formula, space group, functional, result
cesium metaperiodate (CsIO₄), P4/nbm, DFT-r2SCAN, E_f -0.72 eV atom⁻¹
MnK₄SbCl₃, P4/nmm, DFT-PBE, atomic volume 31.9 A^3/atom
MgTmLa₂, P4/mmm, DFT-PBE, atomic volume 32.5 A^3/atom
Pb₂Fr₅F₉, I4/mmm, DFT-r2SCAN, atomic volume 26.5 A^3/atom